DFT results

Task: estimate the hybrid DFT (HSE06) result for BiSc₂LiO₆ (R3) (R3 order with 25% unlike pairs).
Answer: relative energy taking the R3 atomic ordering with 100% unlike-species pairs as zero -12.53 meV/atom

Q: What does DFT (r2SCAN) give for Al₄In₂PSb₅ (Cm)?
A: The reciprocal of the direction-averaged inverse hole effective mass is 0.167 m_0.

Task: estimate the DFT (LDA) result for Hf5ZrSe3 (R3) (on the lattice of Hf5ZrS3).
Answer: N(E) within ~0.2 eV of E_F 0.238 states/eV per atom

Task: estimate the HSE06@PBE result for SnCd₅S₅Se (Cm) (on the lattice of Cd5ZnS5Se).
Answer: calculated E_g 1.81 eV

Task: estimate the rev-vdW-DF2 result for ordered Zr₀.₅Ti₀.₅SeHBr (R3m) (-2.25% biaxial strain in the (0001) plane).
Answer: elastic strain energy 11.62 meV/atom and mean in-plane stress σ_∥ (positive = tensile) -4.729 GPa

Task: estimate the HSE06+D3(BJ) result for MoNbSe₄ (Pm).
Answer: formation energy per atom -0.85 eV/atom

Q: What does DFT (r2SCAN) give for RuO₂ (P4₂/mnm)?
A: The N(E) within ~0.2 eV of E_F is 0.509 states/eV per atom.

Q: What does r²SCAN+rVV10 give for Cr2Ga2Se5 (P-3m1) (remark: doubtful)?
A: The near-E_F spin polarization is 84.97 %.